transition-state theory on rev-vdW-DF2//r²SCAN+rVV10 predicts that the reaction [C4H10O3P]* + Mo(PhEt)2 → [C4H10O3P]Mo(PhEt)* + PhEt (Mo(PhEt)2 = bis(ethylbenzene)molybdenum) at a full inhibitor layer of butylphosphonic acid (bound by BuPO3H2 + OH* → PC4H10O3* + H2O; 3.4 per nm²), less one molecule per cell, on amorphous SiO2 with 4.1 OH/nm² (lateral cell area 1.45 nm², under 10 Pa of gas) (remark: not checked against measurements; no saddle was found; one patch of a glass that a learned potential made; the products lie above the transition state; the slab has a lower form; with estimated vibrations) has a base-10 logarithm of the per-site net rate in s⁻¹ at 150 °C, assuming no competing reactions of -26.4 and a base-10 logarithm of the per-site net rate in s⁻¹ at 350 °C, assuming no competing reactions of -16.6.
r²SCAN+rVV10 gives HfCl4 adsorbed on a full inhibitor layer of benzoic acid (bound by PhCOOH + OH* → C7H5O2* + H2O; 5.0 per nm²), less one molecule per cell, on amorphous HfO2 with 6.7 OH/nm² (simulation cell cross-section 1.19 nm²) (remark: not checked against measurements; one patch of a glass that a learned potential made) an adsorption energy of the intact molecule, negative when bound of -0.53 eV.
rev-vdW-DF2//r²SCAN+rVV10 predicts that the reaction [C12H28NSi]* + Ru(EtCp)2 → EtCp* + [C12H28NSi]Ru(EtCp)* (Ru(EtCp)2 = bis(ethylcyclopentadienyl)ruthenium) at a full inhibitor layer of (dimethylamino)dimethyl(octyl)silane (bound by SiMe2(nOct)(NMe2) → SiC12H28N* + ½ H2; 1.9 per nm²) on Ru (0001), bare (simulation cell cross-section 1.57 nm²) (remark: not checked against measurements; from a constrained structure, not a true saddle) has an E_TS − E(separated reactants) of 3.73 eV and an activation energy from the adsorbed state of 4.58 eV.
RPBE//r²SCAN+rVV10 predicts that the reaction C8H20NSi* → CH2* + C7H18NSi* at a full inhibitor layer of butyl(dimethylamino)dimethylsilane (bound by SiMe2(nBu)(NMe2) → SiC8H20N* + ½ H2; 2.0 per nm²) on W (110), bare (simulation cell cross-section 1.48 nm²) (remark: r2SCAN+rVV10 missed its lab check on layers' densities and losses; the products may lie far above their lowest places) has an E_rxn, adsorbed final state of -0.83 eV.
transition-state theory on r²SCAN+rVV10 predicts that tetrakis(dimethylamido)hafnium adsorbed on a full inhibitor layer of butanethiol (bound by BuSH → C4H9S* + ½ H2; 5.9 per nm²) on Cu (100), bare (simulation cell cross-section 1.01 nm²) (remark: not checked against measurements; with estimated vibrations) has a log10(k_des/s⁻¹) for molecular desorption at 150 °C of 12.0.
transition-state theory on rev-vdW-DF2//r²SCAN+rVV10 gives H2 adsorbed on disordered RuO2 layer on Ru(0001), with 3.8 OH per nm² (a model of ruthenium's native oxide), carrying the product of WF6 → WF5* + F* (with further changes of bonds) (1.57 nm² cell, gas at 10 Pa) (remark: not checked against measurements; its electronic state is in doubt; one patch of a glass that a learned potential made; the precursor's own reaction is doubtful) a log10 of the equilibrium fractional coverage of the molecular (non-dissociated) precursor state at 250 °C, ignoring its reactions of -8.1.
transition-state theory on r²SCAN+rVV10 (no better than guessing on published processes) gives the initial uptake of dicarbonyl(cyclopentadienyl)(ethyl)ruthenium with no inhibitor on TiN(100) (bare) vs. a-Si3N4 (NH2: 4.3 nm⁻², NH: 4.3 nm⁻²) (precursor partial pressure 10 Pa) (remark: this method missed its lab check on sticking probabilities; first steps on ideal surfaces, not a film's selectivity; one patch of a glass that a learned potential made; the slab has a lower form; this approach missed its lab check on selectivity; uptake on TiN(100) may be too high) a log10(rate on TiN(100) / rate on Si3N4) at 150 °C of 11.9.
optB88-vdW//r²SCAN+rVV10 gives the reaction Ru(acac)3 → Ru(acac)2* + acac* (Ru(acac)3 = tris(acetylacetonato)ruthenium) on m-ZrO2(-111) hydroxylated with 4.5 bridging OH nm⁻² (simulation cell cross-section 1.33 nm²) (remark: not checked against measurements) an energy of the adsorbed products relative to the separated reactants of -1.99 eV.
transition-state theory on r²SCAN+rVV10 gives tetrakis(ethylmethylamido)hafnium adsorbed on Si(100)-(2×1) with two Cl per dimer, one on each dimer atom (lateral cell area 1.18 nm², under 10 Pa of gas) (remark: not checked against measurements; an electron probably moves on adsorption; crowded by its periodic images) a log10 of the equilibrium fractional coverage of the molecular (non-dissociated) precursor state at 250 °C, ignoring its reactions of -8.9.
transition-state theory on HSE06-D3(BJ)//r²SCAN+rVV10 predicts that the reaction butanal → butanal* (bound by its C and its O, with one of the surface's OH pulled off it and onto the C in the product's settled form) on amorphous Al2O3 with 7.2 OH per nm² (1.11 nm² cell, gas at 10 Pa) (remark: r2SCAN+rVV10 missed its lab check on sticking probabilities; includes a surface proton's move; one patch of a glass that a learned potential made; the product can fall back, so it assumes a further step that takes 1 s; the slab has a lower form) has a base-10 logarithm of the per-site net rate in s⁻¹ at 150 °C, assuming no competing reactions of -6.3, a base-10 logarithm of the per-site net rate in s⁻¹ at 250 °C, assuming no competing reactions of -6.4, a base-10 logarithm of the per-site net rate in s⁻¹ at 350 °C, assuming no competing reactions of -7.7 and a base-10 logarithm of the per-site net rate in s⁻¹ at 450 °C, assuming no competing reactions of -8.7.
transition-state theory on optB88-vdW//r²SCAN+rVV10 predicts that tricarbonyl(trimethylenemethane)ruthenium adsorbed on a full inhibitor layer of aniline (bound by aniline → C6H6N* + ½ H2; 3.0 per nm²) on Rh (111), bare (simulation cell cross-section 0.99 nm²) (remark: not checked against measurements; its electronic state is in doubt; r2SCAN+rVV10's magnetism here may be an artefact; with estimated vibrations) has a k_B T² d ln k_des/dT for molecular desorption at 250 °C of 0.80 eV, a log10(k_des/s⁻¹) for molecular desorption at 150 °C of 8.0, a log10(k_des/s⁻¹) for molecular desorption at 250 °C of 9.9 and a log10(k_des/s⁻¹) for molecular desorption at 350 °C of 11.1.
r²SCAN+rVV10 predicts that the reaction Si2Cl6 → SiCl3* + SiCl3* at a full inhibitor layer of aniline (bound by aniline → C6H6N* + ½ H2; 4.5 per nm²) on clean TiN (100) facet (simulation cell cross-section 1.78 nm²) (remark: not checked against measurements; a higher saddle may lie on the way; its electronic state is in doubt; other bonds change too; the inhibitors move aside, over an unknown barrier) has an activation energy from the adsorbed state of 3.16 eV.
transition-state theory on r²SCAN+rVV10 gives the reaction Si-H* + RuCp2 → Si-Ru(C5H5)* + CpH (with further changes of bonds; RuCp2 = bis(cyclopentadienyl)ruthenium) on Si0.5Ge0.5(100)-(2×1), with one H on each dimer atom (1.22 nm² cell, gas at 10 Pa) (remark: this method missed its lab check on sticking probabilities; one random arrangement of the alloy; other bonds change too) a base-10 logarithm of the per-site net rate in s⁻¹ at 150 °C, assuming no competing reactions of -14.1, a base-10 logarithm of the per-site net rate in s⁻¹ at 250 °C, assuming no competing reactions of -11.3, a base-10 logarithm of the per-site net rate in s⁻¹ at 350 °C, assuming no competing reactions of -9.4 and a base-10 logarithm of the per-site net rate in s⁻¹ at 450 °C, assuming no competing reactions of -8.0.
r²SCAN+rVV10 gives the reaction C6H13S* → C6H13* + S* at a full inhibitor layer of hexanethiol (bound by HexSH → C6H13S* + ½ H2; 5.9 per nm²) on Mo (110), bare (simulation cell cross-section 1.54 nm²) (remark: this method missed its lab check on layers' densities and losses; the products may lie far above their lowest places) an E_rxn, adsorbed final state of 0.16 eV.
transition-state theory on HSE06-D3(BJ)//r²SCAN+rVV10 predicts that the reaction Ru(EtCp)* + H2 → RuH(EtCp)* + H* (with that H on an atom that held the fragment) on β-Si3N4(0001) with 6.0 OH and 6.0 NH per nm², carrying the product of O-H* + Ru(EtCp)(NC4H4) → O-Ru(EtCp)* + pyrrole (lateral cell area 1.50 nm², under 10 Pa of gas) (remark: not checked against measurements; the product can fall back, so it assumes a further step that takes 1 s; the slab has a lower form) has a base-10 logarithm of the per-site net rate in s⁻¹ at 150 °C, assuming no competing reactions of -9.7, a base-10 logarithm of the per-site net rate in s⁻¹ at 250 °C, assuming no competing reactions of -10.0, a base-10 logarithm of the per-site net rate in s⁻¹ at 350 °C, assuming no competing reactions of -10.2 and a base-10 logarithm of the per-site net rate in s⁻¹ at 450 °C, assuming no competing reactions of -10.3.
transition-state theory on optB88-vdW//r²SCAN+rVV10 gives MoCl5 adsorbed on a full inhibitor layer of butanethiol (bound by BuSH → C4H9S* + H*; 4.4 per nm²) on bare NiSi(010) slab cut from the Pnma cell with b as its shortest edge (simulation cell cross-section 1.13 nm²) (remark: not checked against measurements; each molecule is taken to wait as the bound ion; the adsorbed precursor is ionized, so this holds only at about one per cell; the slab has a lower form; with estimated vibrations) a k_B T² d ln k_des/dT for molecular desorption at 400 °C of 1.46 eV, a log10(k_des/s⁻¹) for molecular desorption at 250 °C of 2.7, a log10(k_des/s⁻¹) for molecular desorption at 400 °C of 5.9 and a log10(k_des/s⁻¹) for molecular desorption at 550 °C of 7.9.